DFT results

Zn₄MgSe₅ (P3m1, No. 156) / strained cells' levels (r²SCAN, without spin-orbit coupling) / deformation potential Ξ of the conduction band 5.5 eV